At the PBEsol level, HfTi3O8 in Cm (+2.4% (001) biaxial strain) shows a longest O–neighbour distance in the first coordination sphere of 2.444 Å and an ε⊥ (normal to the (001) plane) of -2.151 %. At the PBE level, GeSiO4 in Cmmm (-0.5% (100) biaxial strain) shows an atomic volume of 8.8 Å3/atom.